DFT results

formula  space group  system  functional  remark  result
aluminium nitride (AlN)  -  Ge_Al–H_i center, charge +1, spin 1/2, about Cs symmetry, nucleus: Ge with 4 N at 1.87 Å, part of the defect, 2.52 Å from the atom with the most spin  DD-PBE0 on HSE06 geometries  this charge is never the stable one  nuclear quadrupole coupling constant C_Q of ⁷³Ge -3.60 MHz; Voronoi atomic spin population ρ 0.001 electrons
bixbyite In2O3  Ia-3  Ge on In's site next to Mg on In's site, charge +1, spin 1/2, on the In site with 6 O at a mean 2.18 Å and the In site with 6 O at a mean 2.19 Å, about C1 symmetry, nucleus: Ge with 6 O at 1.91 to 1.98 Å, part of the defect, 5.12 Å from the atom with the most spin  DD-PBE0 on HSE06 geometries  a lower, rearranged state exists  nuclear quadrupole coupling constant C_Q of ⁷³Ge -11.8 MHz; Voronoi atomic spin population ρ 0.000 electrons
β-trisilicon tetranitride  -  Ge_Si–P_Si center, charge 0, spin 1/2, about C1 symmetry, nucleus: Ge with 4 N at 1.86 to 2.02 Å, part of the defect and with the most spin  DD-PBE0 on HSE06 geometries  this charge is never the stable one  nuclear quadrupole coupling constant C_Q of ⁷³Ge 30.1 MHz; Voronoi atomic spin population ρ 0.372 electrons
rutile germanium(IV) oxide  P4_2/mnm  Cr_Ge defect, charge -1, spin 3/2, about D2h symmetry, nucleus: Ge with 6 O at 1.86 to 1.94 Å, 3.41 Å from the atom with the most spin, mean of 4 alike  PBEsol on HSE06 geometries  -  nuclear quadrupole coupling constant C_Q of ⁷³Ge 11.0 MHz; Voronoi atomic spin population ρ 0.003 electrons
m-zirconium(IV) oxide  -  Ge_Zr–V_O center, charge +1, spin 1/2, on the O site with 3 Zr at a mean 2.09 Å, about C1 symmetry, nucleus: Ge with 4 O at 1.82 to 2.09 Å, part of the defect and with the most spin  r2SCAN on HSE06 geometries  this charge is never the stable one  nuclear quadrupole coupling constant C_Q of ⁷³Ge 26.6 MHz; Voronoi atomic spin population ρ 0.461 electrons
gallium mononitride (GaN)  -  Ge_Ga–Li_Ga center, charge 0, spin 1/2, about Cs symmetry, nucleus: Ge with 4 N at 1.83 to 1.89 Å, part of the defect, 5.12 Å from the atom with the most spin  PBEsol on HSE06 geometries  -  nuclear quadrupole coupling constant C_Q of ⁷³Ge 20.9 MHz; Voronoi atomic spin population ρ 0.001 electrons
beta-Ga2O3  C2/m  C on O's site next to Ge on Ga's site, charge 0, spin 1/2, on the Ga site with 4 O at a mean 1.84 Å and the O site with 3 Ga at a mean 1.87 Å, about C1 symmetry, nucleus: Ge with 3 O at 1.79 to 1.81 Å and 1 C at 1.83 Å, part of the defect, 1.83 Å from the atom with the most spin  PBEsol on HSE06 geometries  -  nuclear quadrupole coupling constant C_Q of ⁷³Ge 59.7 MHz; Voronoi atomic spin population ρ 0.023 electrons
hexagonal lanthanum sesquioxide  P-3m1  Ge_La–H_i center, charge +1, spin 1/2, about Cs symmetry, nucleus: Ge with 4 O at 1.86 to 1.93 Å, part of the defect and with the most spin  DFT-HSE06  this charge is never the stable one  nuclear quadrupole coupling constant C_Q of ⁷³Ge 28.1 MHz; EFG asymmetry parameter η 0.53; Voronoi atomic spin population ρ 0.344 electrons; l = 0 projected spin population in the atom's PAW sphere 0.161 electrons; PAW-sphere p spin population of the atom 0.081 electrons; d-orbital spin population in the atom's PAW sphere 0.011 electrons